DFT results

Crystal & Symmetry & System & Theory & Remark & Result \\
\hline
monoclinic hafnium(IV) oxide & - & defect pair of a Ca substitutional on Hf and a Nb substitutional on Hf (Ca_Hf–Nb_Hf), charge -1 & r2SCAN & such values missed their lab check & initial-state O 1s binding-energy shift from the perfect crystal (one atom 3.2 Å from the defect's centre, the lower in value of 2 sorts there) -0.57 eV; initial-state O 1s binding-energy shift from the perfect crystal (one atom 3.2 Å from the defect's centre, the higher in value of 2 sorts there) -0.25 eV; initial-state O 1s binding-energy shift from the perfect crystal (one atom 3.4 Å from the defect's centre) -0.02 eV; initial-state O 1s binding-energy shift from the perfect crystal (one atom 3.5 Å from the defect's centre) -0.65 eV; initial-state O 1s binding-energy shift from the perfect crystal (one atom 3.8 Å from the defect's centre) 0.06 eV; initial-state O 1s binding-energy shift from the perfect crystal (one atom 3.9 Å from the defect's centre) -0.64 eV \\
monoclinic gallium sesquioxide & - & defect pair of a Li substitutional on Ga and a vacant O site (Li_Ga–Va_O), charge -2, on the O site with 3 Ga at 1.84 to 1.94 Å and the Ga site with 6 O at 1.94 to 2.07 Å & r2SCAN & such values missed their lab check & initial-state O 1s binding-energy shift from the perfect crystal (mean over 2 atoms 2.3 Å from the defect's centre) -1.56 eV; initial-state O 1s binding-energy shift from the perfect crystal (mean over 2 atoms 2.4 Å from the defect's centre) -1.29 eV; initial-state O 1s binding-energy shift from the perfect crystal (one atom 3.0 Å from the defect's centre, the lower in value of 2 sorts there) -1.37 eV; initial-state O 1s binding-energy shift from the perfect crystal (one atom 3.0 Å from the defect's centre, the higher in value of 2 sorts there) -0.49 eV; initial-state O 1s binding-energy shift from the perfect crystal (mean over 2 atoms 3.1 Å from the defect's centre) -0.70 eV; initial-state O 1s binding-energy shift from the perfect crystal (mean over 2 atoms 3.7 Å from the defect's centre) -0.80 eV \\
ordered Hf₀.₅Zr₀.₅O₂ & Pc, no. 7 & defect pair of a Sc substitutional on Hf and a Si substitutional on Hf (Sc_Hf–Si_Hf), polar orthorhombic phase, Hf and Zr in alternate (001) planes, charge -1 & r2SCAN & such values missed their lab check & initial-state O 1s binding-energy shift from the perfect crystal (one atom 3.8 Å from the defect's centre) -0.29 eV \\
monoclinic zirconium(IV) oxide & P2₁/c, no. 14 & defect pair of a Cl substitutional on O and a Hf substitutional on Zr (Cl_O–Hf_Zr), charge +1, on the O site with 3 Zr at 2.05 to 2.16 Å & r2SCAN & such values missed their lab check & initial-state O 1s binding-energy shift from the perfect crystal (one atom 2.2 Å from the defect's centre, the lower in value of 2 sorts there) 0.02 eV; initial-state O 1s binding-energy shift from the perfect crystal (one atom 2.2 Å from the defect's centre, the higher in value of 2 sorts there) 0.20 eV; initial-state O 1s binding-energy shift from the perfect crystal (one atom 2.3 Å from the defect's centre, the lower in value of 2 sorts there) 0.11 eV; initial-state O 1s binding-energy shift from the perfect crystal (one atom 2.3 Å from the defect's centre, the higher in value of 2 sorts there) 0.28 eV; initial-state O 1s binding-energy shift from the perfect crystal (one atom 2.9 Å from the defect's centre) 0.30 eV; initial-state O 1s binding-energy shift from the perfect crystal (one atom 3.2 Å from the defect's centre) 0.50 eV \\